Crystal	Space group	Case	Theory	Result
In2AuAgZr8	C2/m	+2% biaxial strain in the (001) plane	HSE	V/N 22 Å³ per atom
Al2GaYN4	Pmm2	+2.4% uniaxial strain along [010]	r²SCAN	lattice constant a 3.279 Å; lattice parameter b 6.820 Å; length of lattice vector c 4.413 Å; density 4.520 g/cm3; mean NN distance 1.963 Å; d_min(Al–first shell) 1.909 Å
V2GeSi3	Amm2	-	r²SCAN	density 5.498 g/cm3; mean NN distance 2.559 Å; lattice constant a 4.461 Å; lattice parameter b 4.467 Å; length of lattice vector c 7.843 Å; average distance from the V site to its 10 nearest neighbors 2.588 Å
Au2AgY	P4/mmm	-	GGA-PBEsol	V/N 20 Å³ per atom